r2SCAN+rVV10 run on α-cristobalite SiO2(101) with 4.9 single silanols per nm², etch step (*O)3SiBr + HCl(g) → (*O)2SiBrCl + *OH (HCl breaking the Si-O back bond), 1.63 nm² cell finished: length of the new silicon–chlorine bond in the reaction product = 2.03 Å, length of the new oxygen–hydrogen bond in the reaction product = 0.96 Å
r2SCAN+rVV10 run on dimer-reconstructed Si(100)-(2×1) surface with each dimer atom capped by one F, etch step (*Si)2(*SiF)Si• + CCl4(g) → (*Si)2(*SiF)SiCl + CCl3(g) (the dangling bond taking Cl from CCl4), 1.18 nm² cell finished: r(Si–Cl) for the newly formed bond, product = 2.06 Å